{"compound": "amorphous In-Zn oxide (In:Zn = 1:3)", "system": "Zn atom (bonded to 6 O; to 4 O without the defect; 3.74 Å from the defect) at an O vacancy with one H 3.2 Å away (charge -1; as H on metal; the missing O was bonded to 4 Zn; the metals nearest to the vacant site are Zn at 1.5 Å, Zn at 1.6 Å, Zn at 2.0 Å, Zn at 2.7 Å and Zn at 3.2 Å)", "method": "r²SCAN", "remark": "not checked against measurements; a learned potential made the glass; it may ionize in a larger cell; metals trap two of the electrons, and in HSE06 such forms are almost never as stable as charge +1; without the cell's charged background, about 0.2 eV higher per unit of positive charge; with the core hole its sign may differ", "initial-state Zn 1s binding-energy shift (relative to its element's mean in the defect-free film) [eV]": -0.32, "initial-state Zn 1s binding-energy shift (relative to the same atom without the defect) [eV]": -0.30}
{"compound": "amorphous gallium zinc oxide with an atomic Ga:Zn ratio of 2:1", "system": "Zn atom (with a share of the trapped electrons; neighbours O at 1.99, 2.06 and 2.12 Å; nearest metal Zn at 2.38 Å; 4.31 Å from the defect) at interstitial H (charge -1; as a hydroxyl; nearest metals Ga at 2.4 Å, Zn at 2.6 Å, Zn at 2.7 Å, Zn at 3.1 Å and Ga at 3.2 Å)", "method": "r²SCAN", "remark": "not checked against measurements; a learned potential made the glass; metals trap two of the electrons; without the cell's charged background, about 0.2 eV higher per unit of positive charge; with the core hole its sign may differ", "initial-state Zn 1s binding-energy shift (relative to its element's mean in the defect-free film) [eV]": 0.30, "initial-state Zn 1s binding-energy shift (relative to the same atom without the defect) [eV]": 0.07}
{"compound": "amorphous indium zinc oxide with an atomic In:Zn ratio of 1:5", "system": "Zn atom (bonded to 4 O; 2.50 Å from the defect) at interstitial H (charge -1; as a hydroxyl; nearest metals Zn at 2.5 Å, Zn at 2.6 Å, Zn at 2.6 Å, Zn at 2.7 Å and In at 2.7 Å)", "method": "r²SCAN", "remark": "not checked against measurements; a learned potential made the glass; it may ionize in a larger cell; metals trap two of the electrons, and in HSE06 such forms are almost never as stable as charge +1; includes a lasting rearrangement of the glass; without the cell's charged background, about 0.2 eV higher per unit of positive charge; with the core hole its sign may differ", "initial-state Zn 1s binding-energy shift (relative to its element's mean in the defect-free film) [eV]": 0.17, "initial-state Zn 1s binding-energy shift (relative to the same atom without the defect) [eV]": 0.34}
{"compound": "amorphous InGaZnO4 of low density (5.24 g/cm³)", "system": "Zn atom (with a share of the trapped electrons; neighbours O at 1.94, 1.97 and 2.12 Å; nearest metal Ga at 2.47 Å; 1.73 Å from the defect) at an O vacancy holding one H (charge -1; as H on metal; the missing O was bonded to 1 In, 1 Ga and 1 Zn; nearest metals Ga at 1.5 Å, Zn at 1.7 Å, In at 2.3 Å, Zn at 3.0 Å and Zn at 3.3 Å)", "method": "r²SCAN", "remark": "not checked against measurements; a learned potential made the glass; it may ionize in a larger cell; metals trap two of the electrons, and in HSE06 such forms are almost never as stable as charge +1; without the cell's charged background, about 0.2 eV higher per unit of positive charge; with the core hole its sign may differ", "initial-state Zn 1s binding-energy shift (relative to its element's mean in the defect-free film) [eV]": 0.24, "initial-state Zn 1s binding-energy shift (relative to the same atom without the defect) [eV]": 0.55}
{"compound": "amorphous indium gallium zinc oxide with an atomic ratio of In:Ga:Zn = 2:1:3", "system": "Zn atom (bonded to 4 O; 3.83 Å from the defect) at interstitial H (charge -1; as H on metal; nearest metals In at 1.9 Å, In at 2.0 Å, In at 3.0 Å, Zn at 3.5 Å and Zn at 3.6 Å)", "method": "r²SCAN", "remark": "not checked against measurements; a learned potential made the glass; usually not the lowest form at this charge; includes a lasting rearrangement of the glass; without the cell's charged background, about 0.2 eV higher per unit of positive charge; with the core hole its sign may differ", "initial-state Zn 1s binding-energy shift (relative to its element's mean in the defect-free film) [eV]": 0.27, "initial-state Zn 1s binding-energy shift (relative to the same atom without the defect) [eV]": 0.12}
{"compound": "amorphous In-Ga-Zn oxide (In:Ga:Zn = 2:1:2)", "system": "Zn atom (bonded to 4 O; 2.53 Å from the defect) at interstitial H (charge +1; as a hydroxyl; nearest metals Zn at 2.5 Å, In at 2.7 Å, Zn at 2.7 Å, In at 2.8 Å and In at 3.5 Å)", "method": "r²SCAN", "remark": "not checked against measurements; a learned potential made the glass; includes a lasting rearrangement of the glass; without the cell's charged background, about 0.2 eV higher per unit of positive charge; with the core hole its sign may differ", "initial-state Zn 1s binding-energy shift (relative to its element's mean in the defect-free film) [eV]": -0.09, "initial-state Zn 1s binding-energy shift (relative to the same atom without the defect) [eV]": -0.13}
{"compound": "amorphous indium gallium zinc oxide with an atomic ratio of In:Ga:Zn = 1:1:4", "system": "Zn atom (bonded to 4 O; 3.33 Å from the defect) at an O vacancy (charge +2; the missing O was bonded to 2 In and 2 Zn; nearest metals Zn at 2.2 Å, Zn at 2.2 Å, Ga at 2.7 Å, In at 2.8 Å and In at 2.9 Å)", "method": "r²SCAN", "remark": "not checked against measurements; a learned potential made the glass; without the cell's charged background, about 0.2 eV higher per unit of positive charge; with the core hole its sign may differ", "initial-state Zn 1s binding-energy shift (relative to its element's mean in the defect-free film) [eV]": 0.02, "initial-state Zn 1s binding-energy shift (relative to the same atom without the defect) [eV]": 0.09}
{"compound": "amorphous gallium zinc oxide with an atomic Ga:Zn ratio of 1:5", "system": "Zn atom (bonded to 4 O; 3.88 Å from the defect) at interstitial H (charge -1; as a hydroxyl; nearest metals Zn at 2.4 Å, Zn at 2.4 Å, Zn at 2.5 Å, Ga at 2.6 Å and Zn at 2.8 Å)", "method": "r²SCAN", "remark": "not checked against measurements; a learned potential made the glass; metals trap two of the electrons, and in HSE06 such forms are almost never as stable as charge +1; without the cell's charged background, about 0.2 eV higher per unit of positive charge; with the core hole its sign may differ", "initial-state Zn 1s binding-energy shift (relative to its element's mean in the defect-free film) [eV]": 0.35, "initial-state Zn 1s binding-energy shift (relative to the same atom without the defect) [eV]": -0.08}
{"compound": "amorphous Ga-Zn oxide (Ga:Zn = 1:2)", "system": "Zn atom (bonded to 4 O; 3.97 Å from the defect) at interstitial H (charge -1; as a hydroxyl; nearest metals Zn at 2.4 Å, Zn at 2.5 Å, Ga at 2.6 Å, Zn at 2.7 Å and Ga at 3.2 Å)", "method": "r²SCAN", "remark": "not checked against measurements; a learned potential made the glass; the structure isn't a minimum in HSE06; metals trap two of the electrons, and in HSE06 such forms are almost never as stable as charge +1; includes a lasting rearrangement of the glass; without the cell's charged background, about 0.2 eV higher per unit of positive charge; with the core hole its sign may differ", "initial-state Zn 1s binding-energy shift (relative to its element's mean in the defect-free film) [eV]": -0.22, "initial-state Zn 1s binding-energy shift (relative to the same atom without the defect) [eV]": 0.33}
{"compound": "amorphous In-Ga-Zn oxide (In:Ga:Zn = 1:3:6)", "system": "Zn atom (neighbours O at 1.90, 1.91, 2.05 and 2.09 Å; nearest metal Zn at 2.88 Å; 2.42 Å from the defect) at interstitial H (charge +1; as a hydroxyl; nearest metals Zn at 2.3 Å, Zn at 2.4 Å, Zn at 2.8 Å, Zn at 2.9 Å and In at 2.9 Å)", "method": "r²SCAN", "remark": "not checked against measurements; a learned potential made the glass; without the cell's charged background, about 0.2 eV higher per unit of positive charge; with the core hole its sign may differ", "initial-state Zn 1s binding-energy shift (relative to its element's mean in the defect-free film) [eV]": -0.12, "initial-state Zn 1s binding-energy shift (relative to the same atom without the defect) [eV]": 0.41}
{"compound": "amorphous indium zinc oxide with an atomic In:Zn ratio of 1:1", "system": "Zn atom (bonded to 4 O; 3.59 Å from the defect) at an O vacancy with one H 2.2 Å away (charge -1; as H on metal; the missing O was bonded to 2 In and 1 Zn; the metals nearest to the vacant site are Zn at 1.7 Å, In at 1.7 Å, In at 1.9 Å, Zn at 3.1 Å and Zn at 3.5 Å)", "method": "r²SCAN", "remark": "not checked against measurements; a learned potential made the glass; it may ionize in a larger cell; metals trap two of the electrons, and in HSE06 such forms are almost never as stable as charge +1; without the cell's charged background, about 0.2 eV higher per unit of positive charge; with the core hole its sign may differ", "initial-state Zn 1s binding-energy shift (relative to its element's mean in the defect-free film) [eV]": 0.03, "initial-state Zn 1s binding-energy shift (relative to the same atom without the defect) [eV]": -0.06}
{"compound": "amorphous indium gallium zinc oxide with an atomic ratio of In:Ga:Zn = 1:1:2", "system": "Zn atom (neighbours O at 1.94, 1.98 and 2.08 Å; H at 1.66 Å; nearest metal Zn at 2.68 Å; 1.66 Å from the defect) at an O vacancy holding one H (charge +1; as H on metal; the missing O was bonded to 1 In and 2 Zn; nearest metals Zn at 1.9 Å, Zn at 1.9 Å, In at 2.8 Å, Ga at 3.2 Å and Ga at 3.4 Å)", "method": "r²SCAN", "remark": "not checked against measurements; a learned potential made the glass; without the cell's charged background, about 0.2 eV higher per unit of positive charge; with the core hole its sign may differ", "initial-state Zn 1s binding-energy shift (relative to its element's mean in the defect-free film) [eV]": 0.79, "initial-state Zn 1s binding-energy shift (relative to the same atom without the defect) [eV]": 0.57}